According to r2SCAN, CaTiN₂ (Pmmn) has an E above hull of 0.0 meV atom⁻¹, an energy of cohesion of 5.73 eV atom⁻¹ and a theoretical density of 3.60 g/cm3.
According to r2SCAN, LiEuO2 (Pnma) has a u_rms(Li) along a at 298 K of 0.114 Å, an rms displacement of Li along the b axis at 298 K of 0.167 Å, a r.m.s. amplitude of thermal vibration of Li along the c-axis at T = 298 K of 0.097 Å, a u_rms(Eu) along a at 298 K of 0.079 Å, an rms displacement of Eu along the b axis at 298 K of 0.067 Å and a r.m.s. amplitude of thermal vibration of Eu along the c-axis at T = 298 K of 0.080 Å.